Computed values

## beta-MoB (Cmcm)
RPBE results
density of states within about 0.2 eV of the Fermi energy: 0.469 states/eV per atom
mean Fermi velocity ⟨vF⟩: 5.590 10⁵ m/s